formula; symmetry; case; theory; remark; isotropic hyperfine coupling constant of ⁶⁷Zn [MHz]; ⁶⁷Zn anisotropic hyperfine constant b (A∥ = a + 2b) [MHz]
wurtzite ZnO; P63mc; vanadium (V, which isn't a vacancy) on Zn's site, charge +1, spin 1, about C3v symmetry, nucleus: Zn with 4 O at 1.96 to 2.02 Å, 3.26 Å from the atom with the most spin, mean of 3 alike; r²SCAN on HSE06 geometries; the isotropic part lacks core polarization; 3.30; 0.15